Formula & Space group & Case & Method & Remark & Result \\
\hline
GeSiC & C2/m & Ga$_{Si}$ center, 25% Ga doping & DFT (PBE) & doubtful & mean shortest interatomic distance from the doping site 2.050 Å; relative change in volume per atom 0.809 % \\
RbNaH$_{2}$O$_{2}$ & Pm & F$_{O}$ center (5-fold site), +1% biaxial strain in the (001) plane (indexed on the ordered cell), 12.5% F doping & DFT (PBE) & - & mean shortest interatomic distance from the doping site 0.977 Å; relative change in volume per atom 8.596 % \\
Sb$_{3}$GaSe$_{4}$Te$_{2}$ & - & Br$_{Se}$ center (site 1 of 4) in a sheet, 1/8 substitution & DFT (PBE) & - & mean shortest interatomic distance from the doping site 2.447 Å \\
W$_{3}$MoO$_{12}$ & Pmm2 & F$_{O}$ center (site 5 of 5), 1/24 substitution & DFT (PBE) & doubtful & mean shortest interatomic distance from the doping site 2.006 Å \\
glaserite-type K$_{3}$NaCr$_{2}$O$_{8}$ & - & Br$_{O}$ center (2-fold site), 12.5% Br doping & DFT (PBEsol) & - & mean shortest interatomic distance from the doping site 2.333 Å; relative change in volume per atom 14.34 % \\
HInO$_{2}$ & Pmn2$_{1}$ & F$_{O}$ center (4-fold site), 1/16 substitution & DFT (PBE) & doubtful & mean shortest interatomic distance from the doping site 1.714 Å \\
B$_{3}$N$_{2}$P & Cm & Si$_{B}$ center (site 4 of 6), 1/18 substitution & DFT (PBE) & - & mean shortest interatomic distance from the doping site 1.677 Å; relative change in volume per atom 6.625 % \\
RbNa$_{2}$BO$_{3}$ & Pmmn & H$_{O}$ center (5-fold site), 16.7% H doping & r2SCAN meta-GGA & - & mean shortest interatomic distance from the doping site 1.253 Å; relative change in volume per atom 34.32 % \\
Si$_{2}$CGe & P3m1 & Ga$_{Si}$ center (4-fold site), 1/18 substitution & DFT (PBEsol) & doubtful & mean shortest interatomic distance from the doping site 2.019 Å \\
Rb$_{2}$PtI$_{6}$ & Fm-3m & Te$_{I}$ center, 1/24 substitution & DFT (PBEsol) & doubtful & mean shortest interatomic distance from the doping site 2.740 Å \\
Cs$_{3}$TaO$_{8}$ & I-42m & Cl$_{O}$ center (site 1 of 2), 1/16 substitution & r2SCAN meta-GGA & - & mean shortest interatomic distance from the doping site 2.449 Å; relative change in volume per atom 10.05 % \\
BiAuO$_{3}$ & Ama2 & N$_{O}$ center (1-fold site), 16.7% N doping & DFT (PBEsol) & doubtful & mean shortest interatomic distance from the doping site 1.993 Å \\
K2OsBr6 & Fm-3m & S substituting for Br, 1 in 24 & DFT (PBEsol) & - & mean shortest interatomic distance from the doping site 2.114 Å; relative change in volume per atom -1.463 % \\
WMoO$_{6}$ & P4/n & H$_{O}$ center (next to 1 Mo), 1/24 substitution & DFT (PBE) & - & mean shortest interatomic distance from the doping site 1.769 Å \\
SnSi$_{4}$C$_{3}$Ge$_{2}$ & Cm & Ga$_{Si}$ center (site 4 of 4), 1/12 substitution & DFT (PBEsol) & doubtful & mean shortest interatomic distance from the doping site 1.986 Å \\